Calculated properties

Crystal & Space group & Theory & Mean distance between the nickel site and the 2 closest atoms [angstrom] \\
\hline
Co$_2$NiCuO$_4$ & P2/m & r2SCAN meta-GGA & 1.819 \\